DFT results

Calculations on the gas-phase dissociative electron attachment e⁻ + InMe(acac) → In(acac)⁻ + CH3 (acac: acetylacetonato) with r²SCAN-D4//ωB97X-D3(BJ) (remark: not checked against measurements) yield a thermodynamic threshold energy at 0 K of 0.53 eV. With r2SCAN, we obtain for H trapped at a vacancy of B in TaB2 [P6/mmm] (H next to 3 Ta and 4 B, including the vacancy's formation, H taken from H2 gas, removed B referred to the pure element) (remark: not checked against measurements; the real crystal is probably full of vacancies, unlike this ideal one) a dissolution energy neglecting zero-point vibrations of 0.47 eV and a dissolution energy including zero-point vibrational energy of 0.55 eV.